First-principles data

Task: estimate the r2SCAN result for Mg replacing Si neighboring vanadium replacing Si in 4H-SiC (space group P6₃mc, no. 186) (4H polytype, charge -2, C1 symmetry, local vibrational mode: the highest of 4, mostly of atoms other than the defect's Mg, in a phonon gap) (remark: its lab check passed, but had no case like this).
Answer: isotope shift of the harmonic wavenumber (²⁶Mg in place of ²⁴Mg at the defect's Mg) -0.7 cm-1